Computed values

At the RPBE level, the (01-18) surface of YHf3N4 (space group R-3m) (slab: large) shows a H adsorption energy (RPBE) of -0.43 eV.
According to r2SCAN+rVV10, against HSE06's band edges, Sb on the Se site in ordered CdSe₀.₇₅S₀.₂₅ (space group #31) has an acceptor transition level relative to the valence band maximum of 0.99 eV, a deepest defect transition level, from the nearer of the VBM and CBM of 0.74 eV, a defect luminescence band maximum of 0.40 eV and a classical capture barrier of 0.12 eV.